{"compound": "Ti", "space_group": "#194", "system": "C_i diffusion, in the fastest direction, within the (001) plane, under 1 bar each of CH4 and H2, as if the solution stayed dilute and no compound formed", "method": "RPBE + harmonic transition-state theory on rescaled r2SCAN geometries and vibrations", "remark": "the same calculation in r2SCAN missed its lab check on diffusivities; beyond the dilute limit, so only a formal value", "log10 of the permeability in atoms/(m s) (100 °C)": 11.6, "log10 of the permeability in atoms/(m s) (400 °C)": 18.9, "log10 of the permeability in atoms/(m s) (800 °C)": 22.5}
{"compound": "gas-phase ion-pair dissociation e⁻ + CH2SiH3 → SiH2CH2⁺ + H⁻ + e⁻", "system": "parent molecule: silylmethyl radical", "method": "B2GP-PLYP-D3(BJ)//ωB97X-D3(BJ)", "remark": "not checked against measurements", "thermochemical threshold energy at 0 K [eV]": 10.44}
{"compound": "Si–N bond rupture upon HF attack on the silicon nitride model compound SiF3-NHSiH3 in aqueous media", "system": "3 further explicit waters, etchant at 1 mol/L, associative path", "method": "r2SCAN-D4/SMD//B3LYP-D4", "remark": "this method missed its lab check", "Gibbs energy of the third intermediate relative to the separated reactants (adduct, 25 °C) [kJ/mol]": -51.4, "Gibbs energy of the fourth transition state relative to the separated reactants (Si-N breaks and H transfer, 25 °C) [kJ/mol]": -10.7, "Gibbs energy of the product complex relative to the separated reactants (25 °C) [kJ/mol]": -65.3}
{"compound": "O vacancy in an Mo(110)/monoclinic HfO2(010)/Mo(110) stack", "system": "6.2 Å from the electrode's outer plane at interface 1, in the monoclinic HfO2, at a site bonded to 3 Hf, 9.4×10¹³ per cm²", "method": "LAK", "remark": "one site in one model; only metastable here; another charge is nearly as low", "charge state at the electrode's Fermi level [e]": 1, "number of Bader electrons that the electrode gains from the defect": 0.25}
{"compound": "AlMe2Cl adsorbed on α-quartz SiO2(10-10) with 7.6 vicinal silanols per nm²", "system": "coverage 0.76 per nm², intact", "method": "r2SCAN+rVV10", "remark": "this method missed its lab check; counts from the monomer, though the vapour can be largely dimers", "adsorption energy (negative if bound) [eV]": -1.43}
{"compound": "gas-phase reaction TiH4 + NH3 → TiH3(NH2) + H2", "method": "r2SCAN-D4//PBE0-D3(BJ)", "remark": "not checked against measurements; the reactants first form a complex; the barrier from the reactants' complex may be much higher", "activation enthalpy at 298 K (one step, from separated reactants) [kJ/mol]": -51.8}
{"compound": "perovskite-structured LaScO3", "system": "(001) film at 0% biaxial strain, space group Pnma, pseudocubic axes a ≤ b, single domain at 0 K and fixed strain", "method": "r2SCAN+rVV10 with PBEsol's Born charges and ε∞", "remark": "not checked against measurements", "lowest principal static permittivity": 28.7, "middle principal static permittivity": 30.1, "highest principal static permittivity": 30.5}
{"compound": "clean p(2×2)-reconstructed Si0.5Ge0.5(100) surface with asymmetric dimers", "system": "B2H6 adsorbed, 1.22 nm² cell", "method": "r2SCAN+rVV10", "remark": "not checked against measurements; one random arrangement of the alloy", "molecular adsorption energy (negative if bound) [eV]": -0.41}
{"compound": "bare C54-TiSi2(001) slab", "system": "reaction SiMe3(NMe2) → C5H14NSi* + H* (by C-H scission; SiMe3(NMe2) = (dimethylamino)trimethylsilane), 1.57 nm² cell", "method": "r2SCAN+rVV10", "remark": "the slab has a lower form", "C-H distance at the transition state (a bond that the reaction breaks) [Å]": 1.56, "lower bound on the transition state's imaginary frequency [cm-1]": 852, "zero-point correction to the transition-state energy (relative to the separated reactants) [eV]": -0.11}
{"compound": "bixbyite In2O3", "space_group": "Ia-3", "system": "Na on In's site, on the 24d site with 6 O neighbours at a mean 2.19 Å", "method": "r²SCAN", "distance from the Na atom to its nearest neighbour, O (charge 0) [Å]": 2.21, "displacement of the Na atom from the lattice site (charge 0) [Å]": 0.22, "distance from the Na atom to its nearest neighbour, O (charge -1) [Å]": 2.19, "displacement of the Na atom from the lattice site (charge -1) [Å]": 0.07, "distance from the Na atom to its nearest neighbour, O (charge -2) [Å]": 2.22, "displacement of the Na atom from the lattice site (charge -2) [Å]": 0.02}
{"compound": "PtAl2", "space_group": "#225", "system": "substitutional O (O_Pt) in the off-centre configuration", "method": "LAK + defect scattering theory", "remark": "not checked against measurements", "residual resistivity in the dilute limit [μΩ cm per at.%]": 13.8}
{"compound": "the gas-phase protolysis RhCl3 + N2H4 → Rh(NH2NH)Cl2 + HCl", "method": "ωB97M-V//ωB97X-D3(BJ)", "Eckart tunneling factor at the highest transition state (100 °C)": 1, "Eckart tunneling factor at the highest transition state (200 °C)": 1, "Eckart tunneling factor at the highest transition state (300 °C)": 1, "Eckart tunneling factor at the highest transition state (400 °C)": 1}
{"compound": "amorphous phase of InGaZnO4 (270 K/ps quench)", "system": "In atom (bonded to 5 O at 2.05 to 2.22 Å), defect-free, quenched sample 2", "method": "LAK on r2SCAN geometries", "remark": "such values missed their lab check, which had only other elements; a learned potential made the glass; the sign means little, as η is near 1", "quadrupole coupling C_Q of ¹¹⁵In [MHz]": 234}
{"compound": "clean Cu(111) surface", "system": "reaction Ru(EtCp)2 → Ru(EtCp)* + EtCp* (Ru(EtCp)2 = bis(ethylcyclopentadienyl)ruthenium) at a full inhibitor layer of benzenethiol (bound by PhSH → C6H5S* + ½ H2; 5.4 per nm²), less one molecule per cell,, 1.48 nm² cell, gas at 10 Pa", "method": "transition-state theory on r2SCAN+rVV10", "remark": "not checked against measurements; a surface atom is drawn up, over an unknown barrier; from a constrained structure, not a true saddle; with estimated vibrations", "log10 of the prefactor of the reaction from the adsorbed state in s⁻¹ (250 °C)": 13.9, "log10 of the rate constant of the reaction from the adsorbed state in s⁻¹ (250 °C)": -23.6}
{"compound": "cleavage of the Mo(NH2)2–O bond in gas-phase MoO(NH2)2", "method": "CCSD(T)//ωB97X-D3(BJ)", "remark": "not checked against measurements; some of this molecule's thresholds have a large triples correction; a ground state's spin is unsure", "bond dissociation energy at 0 K [eV]": 6.73}
{"compound": "polar orthorhombic (Pca21) ZrO2 with Y on 3.12% of the cation sites, Ga on 3.12% of the cation sites and compensating vacancies on 1.56% of the O sites", "system": "stress-free, one quasi-random Zr30YGaO63 cell, single domain, axis 1 the long one and 3 along the polarization as counted from fluorite", "method": "r2SCAN+rVV10", "remark": "not checked against measurements", "piezoelectric constant d33 [pm/V]": -2.1, "piezoelectric constant d31 [pm/V]": -1.1, "piezoelectric constant d32 [pm/V]": -3.3, "piezoelectric constant d15 [pm/V]": -1.5, "piezoelectric constant d24 [pm/V]": 11.1, "piezoelectric constant d33,f of a clamped film (along c) [pm/V]": -3.53}
{"compound": "alpha-Al2O3", "space_group": "R-3c", "system": "C on Al's site next to N on O's site, charge -1, spin 1/2, about C1 symmetry, nucleus: C with 1 N at 1.38 Å and 2 O at 1.44 Å, part of the defect and with the most spin", "method": "DD-PBE0 on HSE06 geometries", "remark": "this charge is never the stable one", "isotropic ¹³C hyperfine coupling a [MHz]": 313, "axial ¹³C hyperfine coupling b (A∥ = a + 2b) [MHz]": 77.1, "net spin on the atom (in its Voronoi cell) [electrons]": 0.654}
{"compound": "Ru", "space_group": "#194", "system": "unsupported (10-10) film with a thickness of 0.47 nm, made, 4 atomic layers, both faces Ru-terminated and cut 0.78 Å above the next layer, 300 K, current along [1-210]", "method": "PBEsol + non-self-consistent spin-orbit coupling on rescaled r2SCAN geometries", "remark": "not checked against measurements", "ballistic conductance per width [G₀/nm]": 8.69, "ballistic conductance per cross-sectional area [×10¹⁵ S/m²]": 1.44, "ratio to the bulk's ballistic conductance per area": 0.990, "ratio to the bulk's conductivity (at the same constant relaxation time)": 0.619}
{"compound": "gas-phase reaction AsCl2(SH) → AsCl2 + SH", "method": "r2SCAN-D4//PBE0-D3(BJ)", "remark": "not checked against measurements", "bond dissociation enthalpy at 298 K [kJ/mol]": 240.4}
{"compound": "Bi adatom on a freestanding GaSe monolayer", "method": "r2SCAN+rVV10", "most stable charge with Fermi level in mid gap [e]": 0.00}
{"compound": "amorphous InGaZnO_x (In/Ga/Zn molar ratio 10/1/1)", "system": "H atom (of a hydroxyl; nearest O at 0.986 and 2.76 Å; its O has In at 2.15 Å (which has 5 O), In at 2.17 Å (6 O), In at 2.35 Å (5 O)) at interstitial H (charge -1; as a hydroxyl; nearest metals In at 2.4 Å, In at 2.5 Å, In at 2.6 Å, In at 2.7 Å and In at 2.9 Å)", "method": "r²SCAN", "remark": "such values missed their lab check, which had only other elements; a learned potential made the glass; the structure isn't a minimum in HSE06; it may ionize in a larger cell; metals trap two of the electrons, and in HSE06 such forms are almost never as stable as charge +1; includes a lasting rearrangement of the glass", "quadrupole coupling C_Q of ²H [MHz]": 0.238, "field-gradient asymmetry η": 0.07}
{"compound": "clean W(110) surface", "system": "reaction SiH3(nBu) → C4H11Si* + H* (by C-H scission; SiH3(nBu) = butylsilane), 1.13 nm² cell", "method": "rev-vdW-DF2//r2SCAN+rVV10", "remark": "r2SCAN+rVV10 missed its lab check on barriers; a lower path may exist", "activation barrier (from the adsorbed state) [eV]": 0.79, "transition-state energy (relative to the separated reactants) [eV]": -2.24}
{"compound": "aqueous reaction Si(NH2)2F-NHSiH3 + HF + CH3COOH (Si–N cleavage, silicon nitride cluster model)", "system": "3 further explicit waters, etchant at 1 mol/L, its parts already together, associative path", "method": "PBE0-D3(BJ)/SMD//B3LYP-D4", "remark": "this method missed its lab check", "Gibbs energy of the reactant complex relative to the separated reactants (25 °C) [kJ/mol]": 0.8, "Gibbs energy of the first intermediate relative to the separated reactants (adduct, 25 °C) [kJ/mol]": -50.5, "Gibbs energy of the second intermediate relative to the separated reactants (adduct, 25 °C) [kJ/mol]": -57.1, "Gibbs energy of the third transition state relative to the separated reactants (Si-O forms, 25 °C) [kJ/mol]": -31.2, "Gibbs energy of the third intermediate relative to the separated reactants (adduct, 25 °C) [kJ/mol]": -72.1, "Gibbs energy of the fourth intermediate relative to the separated reactants (adduct, 25 °C) [kJ/mol]": -77.7}
{"compound": "B1 MgO", "system": "Cd substituting for Mg (Cd_Mg), neutral", "method": "r²SCAN", "on-site force constant of Cd (in any direction) [eV/Å²]": 16.3}